DFT results

RPBE//r²SCAN+rVV10 gives the reaction Al(OCH3)2* + F* → Al vacancy + AlF(OCH3)2(g) at a top Al atom (originally bonded to 2 O and 2 F) on amorphous Al2O3 with 7.2 F per nm² (1.11 nm² cell) (remark: not checked against measurements; one patch of a glass that a learned potential made; the surface is metastable, as it has a lower form) an E_des of the etch product of 1.84 eV.
scalar-relativistic CCSD(T) gives the Ca–As pair (neutral atoms, isolated) (lowest state found, E(AB) − E(A) − E(B)) (remark: not checked against measurements; less sure, as one determinant describes the pair poorly) an energy relative to the separated atoms at R = 2.4 Å of -0.332 eV.
GGA-PBEsol predicts that randomly distributed Si vacancies in CoSi2 in No. 225 (12.1 defects per 100 lattice sites, i.e. 18% of the Si sublattice) (remark: the lattice partly rebuilt itself on relaxing; a cell changed shape, which a film might not allow; not fully relaxed) has a root mean square deviation (RMSD) of atomic positions from the lattice sites of 0.59 Å and a largest principal strain against the perfect crystal at equal volume (in any cell, uncertain by up to 2 points) of 9.5 %.
r²SCAN ΔSCF on r²SCAN+rVV10 geometries predicts that a C atom (bonded to 3 H and O) of intact adsorbed SiMe3(OMe) on clean (110) surface of NiAl (surface coverage 1.08 nm⁻²) (remark: not checked against measurements) has an initial-state part of the C 1s shift (relative to C bonded to 3 H and O in gaseous SiMe3(OMe), after adding the adsorbate-free surface's work function) of 1.56 eV.
r²SCAN gives an In atom (bonded to 5 O; 3.40 Å from the defect) at interstitial H (charge -1; as H on metal; nearest metals Zn at 1.6 Å, Zn at 2.0 Å, Zn at 2.6 Å, Ga at 3.1 Å and Ga at 3.2 Å) in amorphous InGaZnO4 of low density (5.53 g/cm³) (remark: not checked against measurements; a learned potential made the glass; usually not the lowest form at this charge; without the cell's charged background, about 0.2 eV higher per unit of positive charge; with the core hole its sign may differ) an initial-state chemical shift of the In 1s binding energy from its mean in the defect-free film of -0.21 eV and an initial-state ΔBE(In 1s) vs. the same atom without the defect of -0.26 eV.
rev-vdW-DF2//r²SCAN+rVV10 predicts that the reaction O-H* + HfCl4 → O-HfCl3* + HCl at a full inhibitor layer of (dimethylamino)trimethylsilane (bound by SiMe3(NMe2) + H* → SiC3H9* + C2H7N; 0.7 per nm²) on SiOCH, modeled as methylated amorphous SiO2 with 2.8 Si-CH3 and 1.4 OH per nm² (simulation cell cross-section 1.45 nm²) (remark: not checked against measurements; one patch of a glass that a learned potential made; the slab may have a lower form) has an apparent barrier (transition state vs. separated reactants) of 0.31 eV, an activation barrier relative to the adsorbed state of 0.71 eV, a ΔETS, inhibited minus uninhibited surface, each at its best site of 0.52 eV, a ΔE_rxn (separated reactants → adsorbed products) of 0.04 eV and an overall energy change of reaction from isolated reactants to isolated products of 0.36 eV.
RPBE//rev-vdW-DF2 gives *OH → *H + *O on Ir(111), O precoverage 9.7 atoms/nm² (cell cross-section 1.03 nm^2) (remark: the layer rearranges into a higher form than its reference, and a lower one may exist; the barrier may be too high, as the path starts above the reactants' lowest state; the search may have missed a lower arrangement of the layer) an activation energy from the adsorbed reactant of 1.85 eV and an Ea of the reverse step, with the products adsorbed apart as the reference of 0.74 eV.
r²SCAN gives an unsupported 0.75-nm-thick nanosheet with (100) faces, made of RuAl in No. 221 (5 atomic layers, Al-terminated on both sides, ordered N adlayer of 5.6 atoms/nm² on the top surface) (remark: this method missed its lab check on elements' work functions; the adsorbed layer is unstable against desorbing as molecules) a mean work function φ (upper and lower surfaces) of 3.83 eV.